Calculated properties

We ran HSE06 (relaxed in HSE06) on interstitial H in amorphous In-Ga-Zn-O with an In:Ga:Zn atomic ratio of 1:1:2 (162-atom sample no. 5) (remark: a learned potential made the glass; not checked against measurements; the RPA puts such levels lower in energy) and found that its E_CBM − ε(+1/-1) for the lowest-energy site at each q (hydride only at q = -1) is -0.88 eV and its trap depth below E_C of the (+1/-1) level, with the energetically preferred site taken for each charge is -0.72 eV.